DFT results

Calculations on RaCaO2 (Pnma) with r²SCAN yield a volume of 18.6 Å³ per atom.
With r²SCAN, we obtain for MAX-phase Ta2GaC (NM calculation) an energy of formation of -0.58 eV per atom.
With a search for surface states (r2SCAN), we obtain for 6H-SiC (P6_3mc) (remark: may differ on a face or cut of like energy) a calculated reach of empty surface states into the gap of 0.85 eV, a calculated reach of filled surface states into the gap of 0.42 eV and a calculated part of the gap that surface states fill of 1.27 eV.
Calculations on MgBeTe2 (I-42d) with HSE06+D3 yield a volume of 26.1 Å³ per atom.
Calculations on a (101)-oriented KInSe2 surface (I-42d) with r²SCAN yield a surface energy of 0.34 J/m².
Calculations on Mg2VRh5B2 (P4/mbm) with r2SCAN+rVV10 (remark: the magnetic order is undecided) yield a largest atomic moment of 0.62 μB, a magnetisation of 0.00 T, a size of the spin polarisation at Fermi level of 0.00 % and a lead of parallel spins over the best other order of -2 meV per magnetic atom.
Calculations on Tl2Se3 (P6_1) with HSE06 yield a calculated least direct gap of 0.60 eV and a calculated band gap with spin-orbit coupling of 0.54 eV.
Calculations on a (010)-oriented Ni2V4O9 surface (Cc) with r2SCAN+U yield an adsorption energy of H2O on a metal or metalloid ion of -1.46 eV, an adsorption energy of CO on a metal or metalloid ion of -0.95 eV and an adsorption energy of CO on a metal or metalloid ion less that of H2O of 0.51 eV.